Within DFT (PBE), Pt<sub>2</sub>GeSi(010) surface in P2<sub>1</sub>/m (3.6 Å film) (remark: doubtful) is found to have an electronic DOS g(E<sub>F</sub>) of 0.752 states/eV per atom.
A sheet of WMoTe4 in Pmn21 (4 layers) was studied in PBE+D3(BJ), where its electronic DOS g(E<sub>F</sub>) equals 0.236 states/eV per atom.
LuS(10-10) surface in P6<sub>3</sub>/mmc (18.8 Å film) was studied in DFT (PBEsol) (remark: doubtful), where its electronic DOS g(E<sub>F</sub>) equals 0.681 states/eV per atom.
TaNbSb2 in Imm2 was studied in DFT (LDA), where its electronic DOS g(E<sub>F</sub>) equals 0.112 states/eV per atom.
Within DFT (PBE), HfFeSe(110) surface in F-43m (8.1 Å film) (remark: doubtful) is found to have an electronic DOS g(E<sub>F</sub>) of 0.399 states/eV per atom.
The (110) surface of alpha-MoSi2 in I4/mmm (11.3 Å film) was studied in DFT (LDA), where its electronic DOS g(E<sub>F</sub>) equals 0.354 states/eV per atom.
Within r²SCAN+D3(BJ)-ATM, GaAl<sub>7</sub>(11-20) surface in R-3m (5.5 Å film) is found to have an electronic DOS g(E<sub>F</sub>) of 0.357 states/eV per atom.
Within rev-vdW-DF2, HfSeTe in P3m1 is found to have an electronic DOS g(E<sub>F</sub>) of 0.235 states/eV per atom and an average electron speed at the Fermi level of 3.723 10⁵ m/s.
ZrTi<sub>2</sub>N<sub>3</sub>(010) surface in Immm (8.8 Å film) was studied in rev-vdW-DF2, where its electronic DOS g(E<sub>F</sub>) equals 0.470 states/eV per atom.
Within DFT (PBEsol), TiWO<sub>4</sub>(001) surface in P-42<sub>1</sub>m (11.6 Å film) is found to have an electronic DOS g(E<sub>F</sub>) of 0.506 states/eV per atom.
NiZnGa<sub>2</sub>(10-10) surface in P-3m1 (16.7 Å film) was studied in DFT (PBEsol), where its electronic DOS g(E<sub>F</sub>) equals 0.467 states/eV per atom.
Within DFT (LDA), CoPdSi<sub>2</sub> in P2<sub>1</sub> is found to have an electronic DOS g(E<sub>F</sub>) of 0.443 states/eV per atom.
Within DFT (PBE), the (001) surface of CoB in Pnma (7.8 Å film) is found to have an electronic DOS g(E<sub>F</sub>) of 0.657 states/eV per atom.
Within DFT (LDA), the (001) surface of BaSi in Cmcm (4.1 Å film) is found to have an electronic DOS g(E<sub>F</sub>) of 1.020 states/eV per atom.
Within DFT (PBEsol), NiCu in P4/nmm is found to have an electronic DOS g(E<sub>F</sub>) of 1.292 states/eV per atom, an average electron speed at the Fermi level of 2.258 10⁵ m/s, a spin polarization ratio near the Fermi energy of -64.44 % and a largest single-site spin moment (m<sub>max</sub>) of 0.385 Bohr magnetons.
delta′-Ti<sub>2</sub>N was studied in DFT (PBEsol), where its electronic DOS g(E<sub>F</sub>) equals 0.403 states/eV per atom.
Within DFT (r2SCAN), the (010) surface of TiSi2 in Immm (15.4 Å film) is found to have an electronic DOS g(E<sub>F</sub>) of 0.517 states/eV per atom.
Within r²SCAN+rVV10, a 2D form of TaSnSe<sub>4</sub> in P2/m (1 layer) is found to have an electronic DOS g(E<sub>F</sub>) of 0.468 states/eV per atom.
PdAg<sub>2</sub>(001) surface in Immm (13.0 Å film) was studied in DFT (PBEsol), where its electronic DOS g(E<sub>F</sub>) equals 0.357 states/eV per atom.
NiS(110) surface in Fm-3m (9.9 Å film) was studied in DFT (PBE), where its electronic DOS g(E<sub>F</sub>) equals 0.681 states/eV per atom.
Within DFT (PBE), a (010) film of PtNiGeSi (about 12 Å thick) is found to have an electronic DOS g(E<sub>F</sub>) of 0.529 states/eV per atom.
TiPS3 in R-3 was studied in optB86b-vdW, where its electronic DOS g(E<sub>F</sub>) equals 0.591 states/eV per atom.
Within DFT (PBEsol), InGaAsSb in R3m is found to have an electronic DOS g(E<sub>F</sub>) of 0.099 states/eV per atom.
Within PBEsol+SOC, Rh(111) surface in Fm-3m (8.7 Å film) is found to have an electronic DOS g(E<sub>F</sub>) of 1.409 states/eV per atom.
A thin film exposing the (110) face of CoFe (about 12 Å thick, with Ru for the outermost Fe) was studied in DFT (PBE), where its electronic DOS g(E<sub>F</sub>) equals 0.780 states/eV per atom, its spin polarization ratio near the Fermi energy equals -40.85 % and its largest single-site spin moment (m<sub>max</sub>) equals 2.846 Bohr magnetons.
Within PBE+D2, TiMo in Cmmm is found to have an electronic DOS g(E<sub>F</sub>) of 1.208 states/eV per atom and an average electron speed at the Fermi level of 4.360 10⁵ m/s.
CdIn<sub>3</sub> in P6<sub>3</sub>/mmc was studied in PBE+D3(BJ) (remark: doubtful), where its electronic DOS g(E<sub>F</sub>) equals 0.435 states/eV per atom.
VCoCu in Imm2 was studied in r²SCAN+rVV10, where its electronic DOS g(E<sub>F</sub>) equals 0.679 states/eV per atom and its average electron speed at the Fermi level equals 3.454 10⁵ m/s.
Zr<sub>2</sub>CN(110) surface in P4/mmm (9.2 Å film) was studied in DFT (PBE), where its electronic DOS g(E<sub>F</sub>) equals 0.202 states/eV per atom.
fcc Ag(110) surface (5.7 Å film) was studied in DFT (PBEsol), where its electronic DOS g(E<sub>F</sub>) equals 0.320 states/eV per atom.
Ni<sub>2</sub>AlAs in Pmn2<sub>1</sub> was studied in DFT (PBE), where its electronic DOS g(E<sub>F</sub>) equals 0.350 states/eV per atom.
TiSnS<sub>2</sub>Se<sub>2</sub> in Pm was studied in optB88-vdW, where its electronic DOS g(E<sub>F</sub>) equals 0.213 states/eV per atom.